Calculated properties

With r²SCAN on r²SCAN+rVV10 geometries, we obtain for intact adsorbed AlH3(NMe3) on Ru(0001)-p(2×2)-O (θ = 1/4, hcp sites) (adsorption density 0.99 nm⁻²) (remark: at best metastable, as a reacted form is lower) a work function with the adsorbate of 4.11 eV. Calculations on a Si atom (in a molecule with no bond to the surface; bonded to N and 3 C; one of 2 alike) of intact adsorbed SiMe3(NHSiMe3) on amorphous InGaZnO4 with 6.9 OH per nm² (coverage 0.86 per nm²) with r²SCAN on r²SCAN+rVV10 geometries (remark: one small patch, and a learned potential made the glass; the surface is metastable, as it has a lower form) yield a Bader charge of Si (ground state) of 2.85 e, a Bader charge of Si (with the core hole, counting its charge) of 2.10 e, an adsorbate's gain of Bader electrons with the core hole (which overstates the charge transfer) of 0.09 and a range of the initial-state Si 2p3/2 shifts over the like atoms (highest less lowest) of 0.09 eV. Calculations on a vacancy of Sb in free-standing monolayer antimonene (buckled honeycomb) with HSE06 (remark: the spin is unsure; such sites, shapes and spins missed their lab check) yield a net spin moment (charge -1) of 2 μB. Calculations on the reaction O-H* + Hf(OtBu)4 → O-Hf(OtBu)3* + tBuOH (Hf(OtBu)4 = tetrakis(tert-butoxo)hafnium) at a full inhibitor layer of acetic acid (bound by AcOH + OH* → C2H3O2* + H2O; 3.4 per nm²) on amorphous SiO$_{2}$ with 4.1 OH/nm² (surface cell area 1.45 nm²) with optB88-vdW//r²SCAN+rVV10 (remark: not checked against measurements; one patch of a glass that a learned potential made; the slab has a lower form) yield a reaction energy (from the separated reactants to the adsorbed products) of -0.82 eV. With r²SCAN+rVV10, we obtain for Zr-doped wurtzite GaN with Zr on 6.25% of cation sites and charge-compensating vacancies on 2.08% of cation sites (σ = 0, single SQS configuration, Ga$_{44}$Zr$_{3}$N$_{48}$) a mean Born effective charge of Ga (perpendicular to c) of 2.66 e, a mean Born effective charge of Ga (along c) of 2.78 e, a mean Born effective charge of Zr (perpendicular to c) of 3.83 e, a mean Born effective charge of Zr (along c) of 4.33 e, a mean Born effective charge of N (perpendicular to c) of -2.68 e and a mean Born effective charge of N (along c) of -2.82 e. With rev-vdW-DF2, we obtain for ring-C6 adsorbed on Al-terminated γ-TiAl(110) (ring-C6: a ring of bare carbon atoms) (remark: the surface itself rearranges) a shortest bond from adsorbate C to surface Al of 1.94 Å, a shortest bond from adsorbate C to surface Ti of 2.17 Å and a longest C-C bond length within the adsorbate of 1.49 Å. With DD-PBE0 on HSE06 geometries, we obtain for Zn$_\text{In}$-V$_\text{In}$ in bixbyite In$_{2}$O$_{3}$ in Ia$\bar{3}$, cubic (charge -1, spin 1/2, on the In site with 6 O at a mean 2.18 Å and the In site with 6 O at a mean 2.19 Å, about C1 symmetry, nucleus: O with 1 Zn at 2.13 Å and 3 In at 2.17 to 2.20 Å, 2.88 Å from the atom with the most spin) an isotropic ¹⁷O hyperfine coupling a of -4.00 MHz, an axial ¹⁷O hyperfine coupling b (A∥ = a + 2b) of -2.56 MHz and a net spin on the atom (in its Voronoi cell) of 0.013 electrons. With HSE06 on r²SCAN+rVV10 geometries, we obtain for yttrium-doped wurtzite GaN (33.3% of cation sites) (-3% biaxially strained (0001) film, disorder represented by a single Ga$_{32}$Y$_{16}$N$_{48}$ SQS, concerted polarization flip through the flat-layered hexagonal structure) (remark: not checked against measurements) a switching barrier of 420.9 meV per formula unit. Calculations on one Xe atom in a-C:H with a hydrogen content of 36 at.% (simulation cell C$_{96}$H$_{54}$) with rev-vdW-DF2 on r²SCAN+rVV10 geometries (remark: not checked against measurements; the glass is a bond-switching model) yield a solution energy at the lowest site (from the free gas, negative if bound, median over 5 cells) of -0.17 eV. With optB88-vdW on rev-vdW-DF2 geometries, we obtain for an ordered monolayer of the amine C8H19N (R-NH2 → RNH2*, R = octyl) on bare Cu(111) surface (surface density 4.55 molecules per nm², 1 in each cell) (remark: not checked against measurements; noisy by about 0.05 eV) a work function of the uncoated surface of 5.08 eV. Calculations on an In atom (bonded to 6 O; 2.87 Å from the defect) at interstitial H (charge +1; as a hydroxyl; nearest metals Zn at 2.3 Å, Zn at 2.5 Å, Ga at 2.5 Å, In at 2.9 Å and Ga at 3.0 Å) in amorphous In-Ga-Zn oxide (In:Ga:Zn = 1:1:2) with r2SCAN (remark: not checked against measurements; a learned potential made the glass; without the cell's charged background, about 0.2 eV higher per unit of positive charge; with the core hole its sign may differ) yield an initial-state In 1s binding-energy shift (relative to its element's mean in the defect-free film) of -0.36 eV and an initial-state In 1s binding-energy shift (relative to the same atom without the defect) of 0.30 eV. With HSE06, we obtain for P21/c-phase HfO$_{2}$ doped with silicon (3.12% of cations) and containing uncompensated oxygen vacancies (3.12% of oxygen sites) (σ = 0, single SQS configuration, Hf$_{31}$SiO$_{62}$) (remark: not checked against measurements) a mean static permittivity (at fixed strain) of 17.8, a mean optical permittivity of 4.53, a lowest principal static permittivity (at fixed strain) of 14.5, a middle principal static permittivity (at fixed strain) of 17.5 and a highest principal static permittivity (at fixed strain) of 21.4.